Computed values

We ran r2SCAN meta-GGA on EuNi9In2 (P4/mbm) and found that its net magnetization is 0.00 μB/atom.
When La5In2Sn2 (Cmce) is calculated with r2SCAN meta-GGA, the net magnetization is 0.17 μB/atom.
When LaPuH5 (Cc) is calculated with r2SCAN meta-GGA, the net magnetization is 0.00 μB/atom.
We ran r2SCAN+rVV10 on Ag2MnGeSe4 (Pmn21) and found that its net magnetization is 0.00 μB/atom.
When MnSe2O5 (Pbcn) is calculated with r2SCAN+U, the net magnetization is 0.00 μB/atom.
We ran r2SCAN meta-GGA on AgCuF3 (P2_1/c) and found that its net magnetization is 0.00 μB/atom.
When Mn2CrF6 (P4_2/mnm) is calculated with r2SCAN+U, the net magnetization is 0.00 μB/atom.
When La4IrAu2 (C2/m) is calculated with r2SCAN meta-GGA, the net magnetization is 0.11 μB/atom.
When MnFeF5·2H2O (Imma) is calculated with r2SCAN+U, the net magnetization is 0.00 μB/atom. As measured, it has a saturation moment per atom of 0.192 μB (powder, spontaneous moment, low temperature, magnetization).
When TlNpBr5 (C2/c) is calculated with r2SCAN+rVV10, the net magnetization is 0.00 μB/atom.
We ran r2SCAN meta-GGA on Sc5Zr4Zn (P4/mmm) and found that its net magnetization is 0.01 μB/atom.
When ScZrCo10 (Pmmm) is calculated with r2SCAN meta-GGA, the net magnetization is 1.28 μB/atom.